Computed values

According to r2SCAN+rVV10, the antipolar Pbca phase of Hf₀.₅Zr₀.₅O₂ with Ga and Nb substituted on 12.5% and 12.5% of the cation sites, respectively (fully relaxed Hf₁₂Zr₁₂Ga₄Nb₄O₆₄ supercell, one special quasi-random structure) has an average effective coordination number of Ga of 5.6, an average bond length l_av of Ga of 2.035 Å, an average effective coordination number of Hf of 6.8, an average bond length l_av of Hf of 2.129 Å, an average effective coordination number of Zr of 6.8 and an average bond length l_av of Zr of 2.139 Å. At the BEEF-vdW on rev-vdW-DF2 geometries level, an ordered monolayer of the phosphonic acid C10H6F17O3P (R-PO(OH)2 → RPO3H* + ½ H2, R = 1H,1H,2H,2H-perfluorodecyl) on bare Cu(111) (3.04 molecules per nm², 1 per cell) (remark: this kind of calculation missed its lab check; such changes were mostly too negative) shows a work function shift relative to the uncoated surface of 0.34 eV. At the ωB97M-V/SMD//B3LYP-D4 with no outer waters level, aqueous [Al(C3H5O3)(H2O)4]²⁺ (octahedral, singlet, ligand bound by 1 alcohol OH and 1 carboxyl O, protonated at coordinated alcohol O; ligand, in any protonation state: L-lactate) shows a Wiberg bond order between aluminum and the coordinated carboxyl oxygen of 0.44, a Wiberg bond order from Al to the ligand's alcohol OH of 0.36, a smallest WBI between Al and a coordinated water molecule of 0.36 and a largest Al–water Wiberg bond order of 0.38. According to DD-PBE0 on HSE06 geometries, substitutional C on the O site adjacent to a H interstitial defect (C_O–Hᵢ) in alpha-Al₂O₃ (R-3c, rhombohedral) (charge state 0, total spin 1/2, approximate point group C1) has a N↑ − N↓ summed over all Al atoms of 0.10 electrons, a N↑ − N↓ summed over all C atoms of 0.66 electrons, a N↑ − N↓ summed over all H atoms of 0.07 electrons and a N↑ − N↓ summed over all O atoms of 0.17 electrons. At the transition-state theory on r2SCAN+rVV10 level, one Ar atom in SiOCN (amorphous, 11 at% H, model formula Si₄₀O₄₀N₁₈C₁₀H₁₄) (remark: not checked against measurements; the glass is a bond-switching model; may hold only below about 10^5 Pa; uncertain by an order of magnitude or more; a real film may be far more permeable) shows a median log10 gas permeability over 5 cells (mol·m⁻¹·s⁻¹·Pa⁻¹, dilute limit, 25 °C) of -32.1. At the r2SCAN+rVV10 level, the etch step (*N)2(*NH)Hf(NH2) + HF(g) + H2O(g) → (*N)2(*NH)HfF + H2O(g) + NH3(g) (HF replacing NH2, with H2O as the proton's relay; Hf in place of the reacting Si atom; the site also has a dative bond to *NH) on β-Si₃N₄(0001) (NH₂: 6.0 nm⁻², NH: 6.0 nm⁻²) (1.50 nm² surface cell) shows a ZPE correction to the reaction energy (separated reactants → separated products) of 0.07 eV. According to r2SCAN with HSE06 band edges, a B interstitial defect (Bᵢ) in MgO (remark: a lower state may be missing) has an E_ZPL (hole capture, initial charge 0) of 4.43 eV, a reorganization energy for hole capture by the q = 0 defect of 1.28 eV, an average phonon energy for hole capture in charge state 0 of 115 meV, a HR factor S, lower limit (h⁺ capture, charge state 0) of 11.1, a ΔE_b (classical, nonradiative hole capture, q = 0) of 1.93 eV and a luminescence band width at 300 K for capture of a hole by the defect with charge 0 of 0.92 eV. At the HSE06 ΔSCF on r2SCAN geometries level, substitutional O on the N site adjacent to substitutional O on the N site (O_N–O_N) in AlN (charge -2, atom: O with 3 Al at 1.72 to 1.84 Å, part of the defect) (remark: such values missed their lab check) shows an O 1s XPS chemical shift vs. O on the N site (q = +1) of -4.61 eV. According to ωB97M-V//ωB97X-D3(BJ), the reactant complex of the gas-phase abstraction HfCl4 + SiH3 → HfCl3 + SiH3Cl (doublet) (remark: not checked against measurements; strong spin-orbit coupling is left out) has an enthalpy at 298 K with respect to the infinitely separated reactants of -18.0 kJ/mol. According to DFT (r2SCAN), substitutional C on the O site adjacent to substitutional Mo on the In site (C_O–Mo_In) in c-In₂O₃ (defect charge +1, C1 point symmetry) has a C–Mo bond length at the defect of 1.778 Å and a total spin moment m_spin of 0 μ_B. According to r2SCAN on r2SCAN+rVV10 geometries, reacted InMe3 (split into CH3In (on Ge) and 2 × CH3 (on Si)) on Si0.5Ge0.5(100)-(2×1), with one H on each dimer atom (coverage 0.82 per nm²) (remark: one random arrangement of the alloy; other products may be lower) has a ΔVL on adsorption with respect to the adsorbate-free substrate of -0.46 eV. According to a collision-limit estimate on ωB97M-V//PBE0-D3(BJ), the gas-phase reaction BiMe2I → BiMe2 + I (remark: not checked against measurements) has a log10 of an upper bound on the high-pressure rate constant in s⁻¹ at 200 °C of -6.9, a log10 of an upper bound on the high-pressure rate constant in s⁻¹ at 300 °C of -2.9 and a log10 of an upper bound on the high-pressure rate constant in s⁻¹ at 400 °C of -0.1. According to optB88-vdW//rev-vdW-DF2, c-C(CH₂CH₃)CH₂CH₂CH₂CH₂/Co(0001) (remark: the same calculation in rev-vdW-DF2 missed its lab check) has a formation energy with CH₄(g) and H₂(g) as reference states of 4.97 eV. According to ωB97X-D3(BJ), gaseous Rh(EtCp)2 (name: bis(ethylcyclopentadienyl)rhodium) has a Hirshfeld partial charge on rhodium of 0.31 e, a Hirshfeld charge on each ethylcyclopentadienyl ligand of -0.15 e, a Hirshfeld spin population on the Rh atom of 0.63 and a Hirshfeld spin population on each ethylcyclopentadienyl ligand of 0.18. At the r2SCAN + Landauer transport level, the hcp Ru(0001) / Pmmn Cu3Al(100) junction (layers bottom-up, 4:1 surface cells, max. strain 2.6%, close-packed directions parallel) (remark: this method missed its lab check on sharp joins of pure metals; an idealized interface) shows an area-specific resistance of 1.31 fΩ m², a 1 − T̄ for electrons incident from the lower Ru (T̄ = mean transmission probability) of 72.2 %, an averaged electron reflection probability from the overlying Cu₃Al side of 53.0 % and an area-normalized Landauer conductance of 0.4795 ×10¹⁵ S/m². At the DFT (r2SCAN) level, tetragonal (P42/nmc) HfO2 with Y on 6.25% of the cation sites, Si on 3.12% of the cation sites and compensating vacancies on 1.56% of the O sites (stress-free, one quasi-random Hf29Y2SiO63 cell) (remark: the same calculation in r2SCAN+rVV10 missed its lab check; the tetragonal cell has distorted in this method) shows an E − E_Pca2_1 of 6.0 meV per formula unit. At the CCSD(T)//ωB97X-D3(BJ) level, the reaction MgH(NH₂)(g) + e⁻ → MgH⁺(g) + NH₂⁻(g) + e⁻ (remark: not checked against measurements) shows a 0 K thermochemical limit for the reaction of 9.86 eV. According to DFT (r2SCAN), polar orthorhombic (Pca21) ZrO2 with Gd on 6.25% of the cation sites and compensating vacancies on 1.56% of the O sites ((111) film at +2% biaxial strain, one quasi-random Zr30Gd2O63 cell, uniform polarization reversal with oxygen crossing the cation planes, through Pbcm) (remark: not checked against measurements) has a ΔE_sw (switching barrier) of 165.2 meV per formula unit, a ΔE between final and initial polarization states, E_final − E_initial, with dopants kept on their original sites of -0.1 meV per formula unit and a P_sp (half the switching charge along c) of 73.3 μC/cm2. According to transition-state theory on rev-vdW-DF2//r2SCAN+rVV10, (cyclopentadienyl)tris(dimethylamido)hafnium adsorbed on a full inhibitor layer of hexanethiol (bound by HexSH → C6H13S* + ½ H2; 6.1 per nm²), less one molecule per cell, on clean (110) surface of tungsten (1.48 nm² slab cell, gas phase at 10 Pa) (remark: not checked against measurements; the reference layer relaxed to a lower form; with estimated vibrations) has a log10 θ_mol,eq (fractional, non-reactive) at 250 °C of -9.5. At the HSE06 on r2SCAN geometries level, an O atom (bonded to 3 In and 1 Ga at 1.92 to 2.39 Å) in a-In-Ga-O (cation ratio In:Ga = 3:1) (non-defective cell, melt-quench realization 1) (remark: such values missed their lab check; a learned potential made the glass) shows an electric quadrupole coupling constant C_Q of the O-17 nucleus of 4.47 MHz. At the HSE06 on r2SCAN geometries level, an In atom (bonded to 5 O; 3.97 Å from the defect) at interstitial H (charge -1; as H on metal; nearest metals Ga at 1.6 Å, Ga at 2.4 Å, Ga at 2.7 Å, Ga at 2.8 Å and Zn at 3.4 Å) in In-Ga-Zn oxide (amorphous, 1:2:1 metal atomic ratio) (remark: such values missed their lab check, which had only other elements; a learned potential made the glass; usually not the lowest form at this charge) shows a ¹¹⁵In quadrupole coupling C_Q (eQV_zz/h) of -303 MHz. At the optB88-vdW//PBE0-D3(BJ) level, the gas-phase reaction CH2CHCHCHCCH → CHCCHCHCCH + H2 (remark: not checked against measurements) shows a molar enthalpy of reaction at 298 K of 175.1 kJ/mol. At the PBE0-D3(BJ)//ωB97X-D3(BJ) level, the gas-phase dissociation ZrCp2Cl → ZrCp2 + Cl (remark: not checked against measurements) shows a bond dissociation energy D_0 of 5.15 eV. According to HSE06 ΔSCF on r2SCAN geometries, substitutional Ti on the Hf site adjacent to an O interstitial (Ti_Hf–Oᵢ) in monoclinic HfO₂ (charge -2, on the O site with 3 Hf at 2.04 to 2.14 Å, atom: O with 3 Hf at 2.06 to 2.22 Å and 5 O at 2.36 to 2.60 Å, part of the defect) (remark: such values missed their lab check) has a ΔE_B(O 1s) relative to the perfect-crystal O site average of -1.45 eV.